Calculated properties

According to rev-vdW-DF2, Ni(PF3)3 adsorbed on Al-terminated Ni2Al3(10-11) (remark: this method missed its lab check; some starts fell apart, so it may be short-lived) has an E_f (vs. Ni(s), HF(g), PH₃(g), H₂(g)) of -7.16 eV.

According to DD-PBE0, the Cl_O defect in a-In-Zn-O (In/Zn = 1/2) (at an O site originally bonded to Zn at 1.96 Å, Zn at 2.03 Å, In at 2.06 Å, In at 2.46 Å, Fermi level at the conduction band minimum, against ½Cl2 and ½O2) (remark: a learned potential made the glass; not checked against measurements; one site in one model; includes a lasting rearrangement of the glass) has a ΔEf (charge +1) of 1.18 eV.

According to HISS, substitutional O at the C site near the interface between SiO₂ and the polar faces of 4H-SiC (0.5 Å into the 4H-SiC from interface 1, the Si face, (0001), of 4H-SiC against SiO2, at a site bonded to 4 Si, Fermi level at the VBM of 4H-SiC, against O2 molecules and graphite) (remark: one site in one model; not checked against measurements) has a ΔEf, charge state +2 of -4.72 eV and a ΔEf, charge state 0 of -0.55 eV.

At the r2SCAN+rVV10//rev-vdW-DF2 level, W(CH3)Br4 adsorbed on W(110) (remark: the same calculation in rev-vdW-DF2 missed its lab check; some starts fell apart, so it may be short-lived) shows an E_f (vs. W(s), HBr(g), CH₄(g), H₂(g)) of -5.86 eV.

At the HISS level, O_i point defect near the interface of a-La₂O₃ on a-SiO₂ (3.3 Å into the amorphous La2O3 from interface 1, bonded to 3 La + 1 O at charge 0, bonded to 4 La at charge -2, Fermi level at the VBM of amorphous La2O3, against O2 molecules) (remark: one site in one model; the defect moves or rebonds away from this site; not converged with the cell's size; not checked against measurements) shows a ΔEf, charge state -2 of 3.95 eV.

According to HSE06 (relaxed in HSE06), F interstitial defect in a low-density amorphous InGaZnO₄ network (5.24 g cm⁻³) (at a site where it rests at charge -1 as a fluoride ion, with F bonded to Zn at 2.05 Å, In at 2.19 Å, Fermi level at the conduction band minimum, against ½F2) (remark: a learned potential made the glass; not checked against measurements; one site in one model) has a ΔEf (charge -1) of -3.21 eV.

At the HISS level, the N_O defect in a-Ga-Zn-O (Ga/Zn = 5/1) (at an O site originally bonded to Ga at 1.84 Å, Ga at 1.88 Å, Ga at 1.90 Å, Fermi level at the conduction band minimum, against ½N2 and ½O2) (remark: a learned potential made the glass; not checked against measurements, and a related check on crystals missed; one site in one model) shows a ΔEf (charge +1) of 7.28 eV and a ΔEf (charge -1) of 2.77 eV.

According to RPBE//rev-vdW-DF2, atomic Si adsorbed on Co/Si-terminated CoSi2(110) (remark: the same calculation in rev-vdW-DF2 missed its lab check) has a formation energy w.r.t. SiH₄(g) + H₂(g) of -0.07 eV.

At the RPBE//rev-vdW-DF2 level, H adsorbed on the Si-terminated (112) surface of tetragonal WSi₂ with 14.5 preadsorbed O atoms per nm² (1.24 nm² cell) (remark: the same calculation in rev-vdW-DF2 missed its lab check on clean surfaces; the surface itself rearranges; the layer rearranges into a lower form than its reference; may include a further rebuilding of the surface) shows a ΔE_form, H₂(g) reference of -0.37 eV and a ΔΔE_ads vs. clean surface (positive = weaker binding) of 0.16 eV.

At the r2SCAN meta-GGA level, H interstitial in 3:1:2 (In:Al:Zn) amorphous In-Al-Zn oxide (mean over sites, Fermi level at the conduction band minimum, against ½H2) (remark: a learned potential made the glass; not checked against measurements; some of its traps are shallow in r2SCAN, and may ionise in a larger cell) shows a ΔEf (charge -1) of 0.70 eV.

At the r2SCAN meta-GGA level, substitutional In on an Hf site near the amorphous HfO₂/amorphous InGaZn₄O₇ interface (6.0 Å into the amorphous HfO2 from interface 2, at a site bonded to 6 O, Fermi level at the VBM of amorphous InGaZn4O7, against tetragonal In and hcp Hf) (remark: one site in one model; not checked against measurements) shows a ΔEf, charge state +1 of 6.99 eV, a ΔEf, charge state 0 of 7.94 eV and a ΔEf, charge state -1 of 8.41 eV.

At the rev-vdW-DF2 level, HfCpCl2 adsorbed on Si-terminated HfSi(210) (axes b < c < a) (remark: this method missed its lab check) shows an E_f (vs. Hf(s), CH₄(g), HCl(g), H₂(g)) of -0.50 eV.

At the HSE06 hybrid DFT level, a single oxygen vacancy near the interface between (100)-oriented orthorhombic HfO₂ and the amorphous Al₂O₃ beneath it (0.8 Å into the orthorhombic HfO2 from interface 1, at a site bonded to 1 Al + 2 Hf, Fermi level at the VBM of orthorhombic HfO2, against O2 molecules) (remark: one site in one model; not checked against measurements) shows a ΔEf, charge state +2 of -2.73 eV, a ΔEf, charge state +1 of 1.79 eV, a ΔEf, charge state 0 of 6.44 eV, a ΔEf, charge state -1 of 11.95 eV and a ΔEf, charge state -2 of 17.52 eV.

According to HSE06 hybrid DFT, V_Ga near the interface of Si₃N₄ on the polar faces of Al₀.₂₅Ga₀.₇₅N (0.7 Å into the Al0.25Ga0.75N from interface 1, the metal face, (0001), of Al0.25Ga0.75N against Si3N4, at a site bonded to 4 N, Fermi level at the VBM of Al0.25Ga0.75N, against α-Ga) (remark: one site in one model; includes a wider rearrangement of the stack; not converged with the cell's size; a hybrid's energy for a metal is a doubtful reference; not checked against measurements) has a ΔEf, charge state +4 of 3.03 eV and a ΔEf, charge state +3 of 3.11 eV.

According to r2SCAN meta-GGA, missing O atom near the interface of a HfO₂ film on GaN(0001) (3.3 Å into the amorphous HfO2 from interface 1, the Ga face, (0001), of GaN against HfO2, at a site bonded to 4 Hf, Fermi level at the VBM of GaN, against O2 molecules) (remark: one site in one model; the defect moves or rebonds away from this site; a lower structure may be missing; not checked against measurements) has a ΔEf, charge state +2 of -0.87 eV.

According to optB88-vdW//rev-vdW-DF2, AlH(CH₃) on Al-terminated γ-TiAl(110) with 7.3 Br nm⁻² preadsorbed (1.37 nm² cell) (remark: the same calculation in rev-vdW-DF2 missed its lab check on clean surfaces; the surface itself rearranges; the layer rearranges into a lower form than its reference; an adsorbed state may be short-lived; the layer has a lower arrangement that the search missed; may include a further rebuilding of the surface) has a reaction energy for formation from Al(s) and CH₄(g) of -0.32 eV and a ΔΔE_ads vs. clean surface (positive = weaker binding) of 0.08 eV.

At the HISS level, missing O atom near the interface of a GeO₂ film on Ge(001) (0.4 Å into the amorphous GeO2 from interface 1, at a site bonded to 2 Ge, Fermi level at the VBM of Ge, against O2 molecules) (remark: one site in one model; not converged with the cell's size; not checked against measurements) shows a ΔEf, charge state +2 of 3.91 eV.

At the RPBE//rev-vdW-DF2 level, BH₂ on Mo(321) with 3.0 preadsorbed (CH₃)₃CN per nm² (1.67 nm² cell) (remark: the same calculation in rev-vdW-DF2 missed its lab check on clean surfaces; the layer rearranges into a lower form than its reference; the search may have missed a lower arrangement of the layer) shows a formation energy w.r.t. BH₃(g) + H₂(g) of -2.35 eV.

According to r2SCAN meta-GGA, a P vacancy near the interface of pseudomorphic In0.5Ga0.5P on GaAs(001) (3.5 Å into the In0.5Ga0.5P from interface 1, at a site bonded to 2 Ga + 2 In, Fermi level at the VBM of GaAs, against black P) (remark: one site in one model; includes a wider rearrangement of the stack; not checked against measurements) has a ΔEf, charge state -2 of 4.60 eV.

At the r2SCAN+rVV10//rev-vdW-DF2 level, CH₃CC adsorbed on Al-terminated D023-ZrAl₃(110) (remark: the same calculation in rev-vdW-DF2 missed its lab check) shows a formation energy w.r.t. CH₄(g) + H₂(g) of 4.01 eV.

At the r2SCAN+rVV10//rev-vdW-DF2 level, nitrogen adatom on chlorine-precovered iridium (111) (7.8 × 10¹⁴ Cl atoms/cm²) (1.03 nm² cell) (remark: the same calculation in rev-vdW-DF2 missed its lab check on clean surfaces; the layer rearranges into a higher form than its reference, and a lower one may exist; the search may have missed a lower arrangement of the layer) shows a formation energy w.r.t. NH₃(g) + H₂(g) of 1.63 eV and a ΔΔE_ads vs. clean surface (positive = weaker binding) of 1.10 eV.

At the HSE06 hybrid DFT level, a silicon vacancy (V_Si) in the vicinity of the Si(001)-HfSiO₄ interface (1.8 Å into the Si from interface 1, the upper (001) face of Si against HfSiO4, at a site bonded to 4 Si, Fermi level at the VBM of Si, against Si) (remark: one site in one model; a nearby site is lower; a lower state of another sort isn't counted; the defect moves or rebonds away from this site; its rebonding leaves an atom further out short of a bond; not converged with the cell's size; not checked against measurements) shows a ΔEf, charge state -1 of 3.84 eV.

According to HISS, a near-interface V_P at the Al₂O₃/InP(001) interface, In-terminated (2.0 Å into the InP from interface 1, the upper cation-terminated (001) face of InP against Al2O3, at a site bonded to 4 In, Fermi level at the VBM of InP, against black P) (remark: one site in one model; includes a wider rearrangement of the stack; not converged with the cell's size; not checked against measurements) has a ΔEf, charge state -1 of 3.69 eV.

According to HISS, a Ge vacancy near the SiO₂/relaxed Si₀.₂₅Ge₀.₇₅(001) interface (3.3 Å into the Si0.25Ge0.75 from interface 2, at a site bonded to 3 Ge + 1 Si, Fermi level at the VBM of Si0.25Ge0.75, against Ge) (remark: one site in one model; a nearby site is lower; a lower state of another sort isn't counted; not checked against measurements) has a ΔEf, charge state 0 of 3.96 eV, a ΔEf, charge state -1 of 4.18 eV and a ΔEf, charge state -2 of 5.15 eV.